Computed values

With r²SCAN, we obtain for monoclinic Fe3Sn6Ge [C2/m, monoclinic] a highest magnetic moment on any atom of 2.40 μ_B, a volume magnetization μ_0M of 0.13 T and a spin polarization ratio at the Fermi energy (absolute value) of 1 %.
Calculations on monoclinic Cu2MnHfS4 [C2/m, monoclinic] with r2SCAN+rVV10 yield a highest magnetic moment on any atom of 4.30 μ_B, a volume magnetization μ_0M of 0.00 T and a min(E_non-FM) − E_FM of -18 meV per magnetic atom.
Calculations on orthorhombic CaMnTiN3 [Pmmn, orthorhombic] with r²SCAN yield a highest magnetic moment on any atom of 2.82 μ_B, a volume magnetization μ_0M of 0.00 T and a min(E_non-FM) − E_FM of -246 meV per magnetic atom.
Calculations on rhombohedral HfNbFe3Al [R3m, rhombohedral] with r²SCAN yield a highest magnetic moment on any atom of 2.31 μ_B, a volume magnetization μ_0M of 0.00 T, a spin polarization ratio at the Fermi energy (absolute value) of 0.00 % and a min(E_non-FM) − E_FM of -11 meV per magnetic atom.
Calculations on triclinic Cu2ZrO4 [P-1, triclinic] with r²SCAN yield a highest magnetic moment on any atom of 0.58 μ_B and a min(E_non-FM) − E_FM of -48 meV per magnetic atom.
With r²SCAN, we obtain for orthorhombic Sr2Gd2O5 [Cmcm, orthorhombic] a highest magnetic moment on any atom of 6.84 μ_B, a volume magnetization μ_0M of 0.00 T and a min(E_non-FM) − E_FM of -2 meV per magnetic atom.
Calculations on Sc4Mn [C2/m] with r²SCAN yield a highest magnetic moment on any atom of 3.90 μ_B, a volume magnetization μ_0M of 0.00 T, a spin polarization ratio at the Fermi energy (absolute value) of 0.00 % and a min(E_non-FM) − E_FM of -28 meV per magnetic atom.
Calculations on monoclinic Fe2O(AsO4) [C2/c, monoclinic] with r2SCAN+U yield a highest magnetic moment on any atom of 3.95 μ_B, a volume magnetization μ_0M of 0.00 T and a min(E_non-FM) − E_FM of -56 meV per magnetic atom.